Simulation summary

Q: What does MS2 give for PbGeO2 (P4/nmm, No. 129)?
A: The theoretical lowest direct band-gap energy E_dir is 1.594 eV.

Q: What does AM05 give for GeSiO4 (Cmmm, No. 65)?
A: The theoretical lowest direct band-gap energy E_dir is 3.038 eV.

Task: estimate the HSE06@PBE result for In2AlGaMg2O8 (Pm, No. 6).
Answer: theoretical lowest direct band-gap energy E_dir 3.744 eV

As measured, GeO2 (rutile, P42/mnm) at ambient pressure has a band gap of 4.68 eV.
Task: estimate the GLLB-SC result for rutile GeO2 (P42/mnm) (at 4.5 GPa).
Answer: theoretical lowest direct band-gap energy E_dir 3.178 eV

Q: What does HSE06@PBE give for Li2GeWO6 (R-3, No. 148) (+2.4% (10-10) biaxial strain)?
A: The theoretical lowest direct band-gap energy E_dir is 4.448 eV.

Q: What does PBE give for Ga3PAs2 (Imm2, No. 44) (uniaxial [001] strain of -1.5%)?
A: The theoretical lowest direct band-gap energy E_dir is 0.602 eV.

Q: What does HSE06 give for the lithium zirconium oxide Li4ZrO4 (Cmcm, No. 63)?
A: The theoretical lowest direct band-gap energy E_dir is 6.355 eV.

When unstrained ZnSnO3 (R3c) is measured, the band gap is 3.4 eV.
Q: What does PBE0@PBE give for LiNbO3-type ZnSnO3 (R3c) (+2% uniaxial strain along [11-20], other dimensions held)?
A: The theoretical lowest direct band-gap energy E_dir is 3.615 eV.